Simulation summary

formula  space group  method  E_rel (reference: P1 ordering, 80% unlike pairs) [meV per atom]
ordered Ga₀.₈Al₀.₂As₀.₂P₀.₂Sb₀.₆  P1  PBE  3.903